Computed values

[r2SCAN+rVV10] atomic Cl adsorbed on Mo(110), with half a layer of O in threefold hollows (2×1), coverage 0.89 per nm²: min. d(Cl–Mo), adsorbate Cl to surface Mo = 2.47 Å